First-principles data

Compound, Space group, Functional, Remark, "Energy of mixing ΔE_mix (reference states: CaO2 and CaS2, both in space group Immm) [meV atom⁻¹]"
Ca3O5S, #44, MACE-MPA-0 (machine-learned potential), doubtful: the cell and its end members may not have kept one structure, -20.86
Ca3OS5, #44, r2SCAN meta-GGA, doubtful: the cell and its end members may not have kept one structure, -7.325
CaOS, #44, r2SCAN meta-GGA, doubtful: the cell and its end members may not have kept one structure, -82.70